DFT results

formula  space group  case  functional  remark  result
Pb3Sn2SeTe4  I4mm, tetragonal  at 6 GPa  PBEsol  without LO-TO splitting  top zone-centre optical mode 140 cm-1
Mo2NiGa  F-43m  -  PBEsol  -  formation energy from the elements 0.1 eV atom⁻¹